First-principles data

Ba2 O6 Pb1 Ti1 (Amm2), +3.6% equibiaxial strain in (100)
functional: DFT-PBE
me*: 0.67 m0

T′-phase La2CuO4, ε = +1.5% along [100], all other strain components zero
functional: DFT-PBEsol
remark: doubtful
electronic DOS in a window of about ±0.2 eV centered on the Fermi energy: 0.141 states/eV per atom

CoPtCu (P3m1)
functional: DFT-PBE
magnetic moment per atom: 0.65 Bohr magnetons per atom

Ge1 Ni1 Si1 Ti1 (Pm), +2% [100] uniaxial strain
functional: PET-OMat-S (machine-learned potential)
ΔE vs. the undeformed cell: 2.184 meV/atom
stress along the uniaxial loading direction (positive for tension): 2.509 GPa

ordered SnWSe2.5Te1.5 (P3m1)
functional: DFT-r2SCAN
electronic DOS in a window of about ±0.4 eV centered on the Fermi energy: 0.271 states/eV per atom

Ge1 O6 Si2 (C222), +0.5% [010] uniaxial strain
functional: rigid-ion Morse (force field)
ΔE vs. the undeformed cell: 0.126 meV/atom
stress along the uniaxial loading direction (positive for tension): 0.538 GPa

body-centered cubic W, -1% equibiaxial strain in (001)
functional: GFN1-xTB (tight binding)
ΔE vs. the undeformed cell: 4.704 meV/atom
average in-plane stress (tensile positive): -4.318 GPa

Ga2 Ge1 Te4 (R-3m)
functional: rev-vdW-DF2
volume per atom: 27.0 Å^3/atom

Ge3Si3N8 (P-6)
functional: DFT-r2SCAN
volume per atom: 11.3 Å^3/atom

ordered Cd0.2Zn0.8S (R3m), +2.4% (10-10) biaxial strain, out-of-plane dimension fixed
functional: MACE-MPA-0 (machine-learned potential)
ΔE vs. the undeformed cell: 10.97 meV/atom
average in-plane stress (tensile positive): 3.236 GPa

Hf1 S1 Se1, free-standing 2D crystal
functional: WC
remark: doubtful
ionization energy: 5.63 eV

ordered Na0.5Li0.5BaSb (P-62m), same cell size and shape as NaLiBa2Bi2
functional: DFT-PBE
average nearest-neighbour interatomic distance: 3.341 Å
mean Sb-site bond distance (CN = 9): 3.478 Å

ordered Sn0.5Ge0.5Bi2Te4, free-standing 2D crystal
functional: DFT-PBEsol
me*: 0.10 m0

Cd1 F3 H1 Mg1 (Cmcm), P = 3 GPa
functional: DFT-r2SCAN
theoretical Eg (direct): 5.417 eV

ordered In0.4Al0.6Sb0.4As0.6 (R3m)
functional: MACE-MPA-0 (machine-learned potential)
volume per atom: 28.1 Å^3/atom

ordered W0.5Mo0.5O3 (Cmm2)
functional: DFT-PBE
remark: doubtful
average nearest-neighbour interatomic distance: 1.784 Å